## InGaZnO4 in a low-density amorphous state at 5.24 g/cm³, O atom (bonded to 2 In and 1 Zn; 3.12 Å from the defect) at interstitial H (charge -1; as a hydroxyl; nearest metals Zn at 2.4 Å, In at 2.6 Å, In at 3.0 Å, Ga at 3.2 Å and Ga at 3.2 Å)
DFT-r2SCAN results
remark: not checked against measurements; a learned potential made the glass; metals trap two of the electrons, and in HSE06 such forms are almost never as stable as charge +1; includes a lasting rearrangement of the glass; without the cell's charged background, about 0.2 eV higher per unit of positive charge; with the core hole its sign may differ
O 1s binding energy shift without final-state effects, relative to the O average in the defect-free film: -0.44 eV
defect-induced initial-state shift in the O 1s binding energy of the same atom: 0.10 eV

## amorphous 1:1:2 indium-gallium-zinc oxide, In atom (neighbours O at 2.09, 2.16, 2.16, 2.31 and 2.57 Å; nearest metal Ga at 3.18 Å; 2.05 Å from the defect) with the most spin in its sphere at an O vacancy holding one H (charge 0; as H on metal; the missing O was bonded to 1 In, 1 Ga and 2 Zn; nearest metals In at 2.0 Å, In at 2.0 Å, Zn at 2.1 Å, Ga at 2.6 Å and Zn at 3.3 Å)
LAK on r2SCAN geometries results
remark: a learned potential made the glass; it may ionize in a larger cell; this form is never the stable one in HSE06
integrated s spin density within the atom's PAW sphere: 0.069 electrons
atomic p spin population (PAW sphere): 0.044 electrons
spin-up minus spin-down d occupation in the atom's PAW sphere: 0.009 electrons

## α-quartz silica [P3_221], N–B defect pair (NO–BSi), charge 0, spin 1, about C1 symmetry, nucleus: O with 1 B at 1.42 Å and 1 Si at 1.59 Å, 2.45 Å from the atom with the most spin
DFT-HSE06 results
remark: the ground state is unsure; HSE06, which gave the structure, may spread the hole too far
PAW-sphere p spin population of the atom: 0.030 electrons

## CH2C(CH)C(CH2)O* + O* -> CH2C(C)C(CH2)O* + OH* on Ru (10-11)
optB88-vdW//rev-vdW-DF2 results
remark: the same calculation in rev-vdW-DF2 missed its lab check
activation energy E_a (reference: reactants adsorbed separately): 1.42 eV

## freestanding HfO2 membrane with (101) faces and 8 cation layers, derived from the polar oIII polymorph (Pca2_1), polar axis c, with 1 × (3 O replaced by 2 N) on each face per 36 Å² cell, faces named by its polarization as cut
r2SCAN on r2SCAN+rVV10 geometries results
remark: not checked against measurements
polymorph energy of the bulk from which the slab was cut, measured from the monoclinic (P21/c) bulk: 61.7 meV per cation

## wurtzite GaN with Ca on 16.7% of the cation sites and Ge on 16.7% of the cation sites, stress-free, one quasi-random Ga32Ca8Ge8N48 cell
r2SCAN+rVV10 results
remark: not checked against measurements
√(C_33^D/ρ): 7.30 km s⁻¹

## β-Si3N4 [P63/m], Pt on Si's site, charge -3, spin 1/2, about C1 symmetry, nucleus: Si with 4 N at 1.66 to 1.77 Å, 3.26 Å from the atom with the most spin
r2SCAN on HSE06 geometries results
remark: the isotropic part lacks core polarization
Si-29 contact hyperfine constant: 7.22 MHz
b(²⁹Si) (A∥ = a + 2b): -1.61 MHz

## tetragonal (P42/nmc) HfO2 with Sn on 6.25% of the cation sites, stress-free, one quasi-random Hf30Sn2O64 cell
r2SCAN+rVV10 results
remark: not checked against measurements
bulk modulus (Voigt–Reuss–Hill average): 165 GPa
Hill-averaged shear modulus: 50 GPa